Calculated properties

Zn(N3)2 (#5); r2SCAN meta-GGA; lowest eigenvalue of the piezoelectric strain tensor d_3jk (field along polar axis 3): -20.0 pC/N
CdZn4O5 (#36); r2SCAN meta-GGA; lowest eigenvalue of the piezoelectric strain tensor d_3jk (field along polar axis 3): -8.2 pC/N; maximum thickness-shear electromechanical coupling coefficient k²: 19.0 %; maximum e31,f: 1.55 C/m2; highest thin-film figure of merit for energy harvesting (e31,f²/ε): 22.8 GPa